First-principles data

At the r2SCAN+rVV10 + transition-state theory with a kT/h prefactor level, a Ga dangling bond backed by two As atoms and one O atom near the Al₂O₃ interface with the cation-terminated (001) face of In₀.₅Ga₀.₅As (0.5 Å into the In0.5Ga0.5As from interface 2, the lower cation-terminated (001) face of In0.5Ga0.5As against Al2O3, total charge 0, reaction: among the atoms of Ga-H + H′2, a step that breaks In-H and H-H and forms Ga-H, In-O and H-H) (remark: one path at one site in one model; a more direct path may be much lower; not checked against measurements) shows a log10 of the backward rate constant in s⁻¹, including ZPE correction, at 125 °C of 4.5 and a log10 of the backward rate constant in s⁻¹, including ZPE correction, at 400 °C of 8.2. According to r2SCAN + transition-state theory with a kT/h prefactor, an O₂Si≡Si• centre near the SiO₂/Si(111) interface (1.4 Å into the amorphous SiO2 from interface 1, total charge 0, reaction: Si• + HCl → Si-Cl + H) (remark: one path at one site in one model; the released atom ends up bonded, not free; more than one step, with one saddle converged; not checked against measurements) has a log10 of the backward rate constant in s⁻¹, including ZPE correction, at 125 °C of -4.0 and a log10 of the backward rate constant in s⁻¹, including ZPE correction, at 400 °C of 3.2. At the r2SCAN+rVV10 + transition-state theory with a kT/h prefactor level, Si DB with Si_2O backbonding near the HfO₂/Si(001) interface (0.4 Å into the Si from interface 1, the upper (001) face of Si against HfO2, total charge 0, reaction: Si-H + H2O → Si-OH + H2) (remark: one path at one site in one model; more than one step, with one saddle converged; not checked against measurements) shows a log10 of the backward rate constant in s⁻¹, including ZPE correction, at 125 °C of -13.3 and a log10 of the backward rate constant in s⁻¹, including ZPE correction, at 400 °C of -2.3. According to r2SCAN + transition-state theory with a kT/h prefactor, a regular C-C bond near the interface of SiO₂ with the (0001) and (000-1) faces of 4H-SiC (model 4) (1.1 Å into the 4H-SiC from interface 1, the Si face, (0001), of 4H-SiC against SiO2, total charge +1, reaction: among the atoms of C-H-C, a step that breaks C-H and forms C-C and O-H) (remark: one path at one site in one model; a more direct path may be much lower; the products have a lower arrangement; not checked against measurements) has a log10 of the backward rate constant in s⁻¹, including ZPE correction, at 125 °C of 1.5 and a log10 of the backward rate constant in s⁻¹, including ZPE correction, at 400 °C of 6.4. At the HISS + transition-state theory with a kT/h prefactor level, the Si dangling bond with one Ge, one O and one Si neighbour near the interface of HfO₂/SiO₂ on (001)-oriented Si₀.₅Ge₀.₅ strained to Si (0.7 Å into the Si0.5Ge0.5 from interface 1, the upper (001) face of Si0.5Ge0.5 against SiO2, total charge +1, reaction: Si-H → bare Si + H in a nearby bond) (remark: one path at one site in one model; the same calculation in HSE06 missed its lab check) shows a log10 of the backward rate constant in s⁻¹, including ZPE correction, at 125 °C of 1.7 and a log10 of the backward rate constant in s⁻¹, including ZPE correction, at 400 °C of 6.5. According to HSE06 + transition-state theory with a kT/h prefactor, an N dangling bond (backed by two Si) near the interface of Si3N4 on Si(001) (1.6 Å into the amorphous Si3N4 from interface 1, total charge 0, reaction: N-H → bare N + H in a nearby bond) (remark: one path at one site in one model; the bonds that change differ from those named; the products have a lower arrangement; not checked against measurements) has a log10 of the backward rate constant in s⁻¹, including ZPE correction, at 125 °C of 6.1 and a log10 of the backward rate constant in s⁻¹, including ZPE correction, at 400 °C of 9.1. At the HISS + transition-state theory with a kT/h prefactor level, an interfacial Ge dangling bond (Si₂Ge back-bonds) at SiO₂ on unstrained Si₀.₂₅Ge₀.₇₅(001) (1.4 Å into the Si0.25Ge0.75 from interface 1, total charge 0, reaction: Ge• + NH3 → Ge-NH2 + H) (remark: one path at one site in one model; the bonds that change differ from those named; the released atom ends up bonded, not free; an end point may not be fully relaxed; the products have a lower arrangement; not checked against measurements) shows a log10 of the backward rate constant in s⁻¹, including ZPE correction, at 125 °C of 0.6 and a log10 of the backward rate constant in s⁻¹, including ZPE correction, at 400 °C of 5.8. At the r2SCAN + transition-state theory with a kT/h prefactor level, an O vacancy near the interface of Si4O5N2 on Si(001) (4.7 Å into the amorphous Si4O5N2 from interface 1, total charge 0, reaction: among the atoms of Si-Si + HF, a step that breaks F-H and forms Si-H and Si-F) (remark: one path at one site in one model; a more direct path may be much lower; may include a change elsewhere in the stack; the products have a lower arrangement; not checked against measurements) shows a log10 of the backward rate constant in s⁻¹, including ZPE correction, at 125 °C of -39.0 and a log10 of the backward rate constant in s⁻¹, including ZPE correction, at 400 °C of -17.5. At the HSE06 + transition-state theory with a kT/h prefactor level, an O_3≡Si• dangling-bond centre near the interface of nitrided SiO₂ on Si₀.₇₅Ge₀.₂₅(110) strained to Si (6.1 Å into the amorphous SiO2 from interface 1, total charge 0, reaction: Si• + H2O → Si-OH + H) (remark: one path at one site in one model; the bonds that change differ from those named; only one step of a longer route, starting from an intermediate; the products have a lower arrangement; not checked against measurements) shows a log10 of the backward rate constant in s⁻¹, including ZPE correction, at 125 °C of 1.5 and a log10 of the backward rate constant in s⁻¹, including ZPE correction, at 400 °C of 6.4. According to r2SCAN + transition-state theory with a kT/h prefactor, a Ge dangling bond (backed by two Si and one Ge) near the interface of SiO2 on relaxed Si0.5Ge0.5(001) (0.9 Å into the Si0.5Ge0.5 from interface 1, total charge 0, reaction: Ge-H → bare Ge + H in a nearby bond) (remark: one path at one site in one model; the products have a lower arrangement; the same calculation in HSE06 missed its lab check) has a log10 of the backward rate constant in s⁻¹, including ZPE correction, at 125 °C of 9.6 and a log10 of the backward rate constant in s⁻¹, including ZPE correction, at 400 °C of 11.2. At the HISS + transition-state theory with a kT/h prefactor level, a near-interface O dangling bond (one Ge back-bond) in the GeO₂/Ge(110) system (1.8 Å into the amorphous GeO2 from interface 1, total charge 0, reaction: O-H → bare O + H in a nearby bond) (remark: one path at one site in one model; the atom ends bonded to another, not bare; not checked against measurements) shows a log10 of the backward rate constant in s⁻¹, including ZPE correction, at 125 °C of 1.9 and a log10 of the backward rate constant in s⁻¹, including ZPE correction, at 400 °C of 6.6.